Calculations on ordered In₀.₅Ga₀.₅P in #8 with SevenNet-0+D3(BJ) (machine-learned potential) yield a ΔE relative to the P3m1 configuration of -7.905 meV per atom. With DFT-LDA, we obtain for MoSSe in #187 (ordered P-6m2 structure with 30% unlike-atom pairs) a ΔE relative to the P3m1 configuration of 1.010 meV per atom. With r2SCAN meta-GGA, we obtain for ScAlN2 in Pmn21 (Pm order with 50% unlike pairs) (remark: doubtful: it includes the strain energy of another functional's geometry) a ΔE relative to the P3m1 configuration of -58.06 meV per atom. Calculations on WSSe in #164 with MACE-MPA-0+D3(BJ) (machine-learned potential) yield a ΔE relative to the P3m1 configuration of -0.126 meV per atom.